DFT results

DFT-HSE06 run on ordered TiNi₂Al₀.₅Ga₀.₅ (space group P4/mmm) (remark: doubtful: it relaxed to a cell whose proportions differ from the given one's by over 8%; without LO-TO splitting) finished: highest zone-center phonon frequency = 319 cm⁻¹
GFN1-xTB (tight binding) run on AlB₄N₃As₂ (space group R3m) (remark: without LO-TO splitting) finished: highest zone-center phonon frequency = 1021 cm⁻¹
DFT-PBEsol run on TaPd (space group P4/mmm) (remark: without LO-TO splitting) finished: highest zone-center phonon frequency = 182 cm⁻¹
rev-vdW-DF2 run on ordered Cs₀.₇₅Rb₀.₂₅Cl (space group Im3̄m) (remark: without LO-TO splitting) finished: highest zone-center phonon frequency = 133 cm⁻¹
PET-OMat-S (machine-learned potential) run on In₂B₄PSb₅ (space group Cm) (remark: without LO-TO splitting) finished: highest zone-center phonon frequency = 635 cm⁻¹
PET-OMat-S (machine-learned potential) run on MgK₂SiTeSe₃ (space group Cm) (remark: without LO-TO splitting) finished: highest zone-center phonon frequency = 393 cm⁻¹
SevenNet-0+D3(BJ) (machine-learned potential) run on Al₃PAs₂ (space group I4̄m2) (remark: without LO-TO splitting) finished: highest zone-center phonon frequency = 406 cm⁻¹
PET-OMat-S (machine-learned potential) run on NiCu4 (space group I4/mmm) (remark: without LO-TO splitting) finished: highest zone-center phonon frequency = 265 cm⁻¹
PET-OMAD-S (machine-learned potential) run on ordered Zn₀.₂Cd₀.₈S₀.₆Se₀.₄ (space group R3m) (remark: without LO-TO splitting) finished: highest zone-center phonon frequency = 294 cm⁻¹
DFT (LDA) run on rock-salt YN (space group Fm3̄m) (remark: without LO-TO splitting) finished: highest zone-center phonon frequency = 190 cm⁻¹
PET-OMat-S (machine-learned potential) run on FeTi₂Si₂ (space group P4/mbm) (remark: without LO-TO splitting) finished: highest zone-center phonon frequency = 469 cm⁻¹
PET-MAD-S 1.6 (machine-learned potential) run on SrCF (space group C2/m) (remark: without LO-TO splitting) finished: highest zone-center phonon frequency = 1916 cm⁻¹